Calculated properties

DFT (r2SCAN) predicts that an interstitial cobalt atom in HfZrO4 (hafnium zirconate) in P-1 (an ordered alloy) (remark: this charge state isn't settled) has a nearest-neighbor Co-O distance (charge state +1) of 2.00 Å.